interstitial H in amorphous In-Nb oxide (In:Nb = 5:1), charge -1, as a hydroxyl whose O is bonded to Nb at 2.04 Å, In at 2.19 Å, with the next O 1.82 Å from H
functional: r²SCAN
remark: a learned potential made the glass; this method's wavenumbers just missed their lab check
harmonic O-H stretch wavenumber: 3579 cm-1
O-H bond length: 0.971 Å
Bader charge of H: 0.61 e

amorphous indium germanium oxide (In:Ge = 5:1 in atomic ratio) with interstitial hydrogen, +1 charge state, OH with O bonded to In×3 (2.16/2.22/2.24 Å), d(H···O) = 1.76 Å to the next O
functional: r²SCAN
remark: a learned potential made the glass; this method's wavenumbers just missed their lab check
harmonic O-H stretch wavenumber: 3362 cm-1
O-H bond length: 0.983 Å
Bader charge of H: 0.62 e